First-principles data

With r2SCAN+rVV10 with HSE06 band edges, we obtain for a film of NbPd3(101) (I4/mmm) on NiWO4(120) (P2/c) (remark: this method failed a lab check: a barrier's change between two metals on one substrate) a barrier height ΦBn of 0.79 eV and a barrier height ΦBp of 3.10 eV.
With r2SCAN+rVV10 with HSE06 band edges, we obtain for MoS2 monolayer in contact with Mo(110) (remark: this method failed a lab check: a barrier's change between two contacts, against spectra) a barrier height ΦBn of 0.715 eV and a barrier height ΦBp of 1.362 eV.
Calculations on ZrN(100) (Fm-3m) on top of TlSbTe2(10-14) (R-3m) with r2SCAN+rVV10 yield a minimum distance across the interface d_min of 2.96 Å and a dipole-induced potential shift at the interface of -1.98 eV.
Calculations on amorphous SiO2/largely crystalline HfO2 with a mixed oxide layer of 75% Ga and 25% Nb with r2SCAN (remark: a learned potential made the glass) yield a ΔVth of 0.107 V, an added stack thickness Δt of 2.370 Å and a formation energy per cation from the crystalline oxide of 0.179 eV.
With a dielectric-dependent hybrid+SOC, we obtain for the K0.5Ag0.5TaO3/CaZrO3 interface, (001) orientation, at the in-plane lattice constant of SrTiO3 a valence band offset Ev(K0.5Ag0.5TaO3) − Ev(CaZrO3) of 0.635 eV, a theoretical band gap Eg of K0.5Ag0.5TaO3 of 3.496 eV and a theoretical band gap Eg of CaZrO3 of 6.229 eV.
Calculations on an a-Zr0.7La0.3O1.13N0.48 gate dielectric on 4H-SiC with r2SCAN with hybrid band edges (remark: a learned potential made the glass) yield a hole injection barrier of 1.132 eV.
Calculations on CdSe(0001) covered by IrGe with r2SCAN with HSE06 band edges (remark: this method failed a lab check: a barrier's change between two contacts on one III–V crystal; this method failed a lab check: a barrier's change between two nitrides or other such compounds on Si or Ge) yield a barrier height ΦBn of -0.18 eV and a barrier height ΦBp of 1.59 eV.
With r2SCAN with HSE06 band edges, we obtain for Hf5Ga3 on O-terminated diamond(111) (remark: this method failed its lab check) a barrier height ΦBn of 3.40 eV and a barrier height ΦBp of 1.89 eV.
Calculations on the Au3Al–a-Al2O3 interface with r2SCAN with HSE06 band edges (remark: a learned potential made the glass; doubtful) yield a barrier height ΦBp of 4.022 eV.
Calculations on a film of Zr(10-10) (P6_3/mmc) on Cu2MgSiSe4(110) (Pmn2_1) with r2SCAN+rVV10 with HSE06 band edges (remark: this method failed a lab check: a barrier's change between two metals on one substrate) yield a barrier height ΦBn of 0.87 eV and a barrier height ΦBp of 1.24 eV.
With r2SCAN, we obtain for Si in place of Ge at the interface of GaAs on Ge(001) (0.78×10¹⁴ per cm²) a segregation energy from bulk Ge of -0.07 eV and a change in ΔEv and ΔEc (GaAs − Ge) of -0.02 eV.
With r2SCAN+rVV10, we obtain for PtSi(011) (Pnma) on top of Sr3SiO5(100) (P4/ncc) a minimum distance across the interface d_min of 1.74 Å and a dipole-induced potential shift at the interface of 4.03 eV.